Simulation summary

strontium magnesium selenide Sr$_4$MgSe$_5$ (space group R-3m) | DFT-PBEsol | Debye temperature (elastic): 269.5 K